Calculated properties

When intermetallic Li₄Ag₈ZnGa₃ [Pm-3m] is calculated with DFT (PBE) (remark: doubtful: it includes the strain energy of another functional's geometry), the formation energy referenced to the Fm-3m phases of LiAg₂Ga and LiAg₂Zn is -1.329 meV/atom.